Calculated properties

We ran r2SCAN meta-GGA on BaNi2AsP (I4mm) and found that its formation energy is -0.8 eV per atom. When GdAuAl4Ge2 (R-3m) is calculated with r2SCAN meta-GGA, the formation energy is -0.5 eV per atom.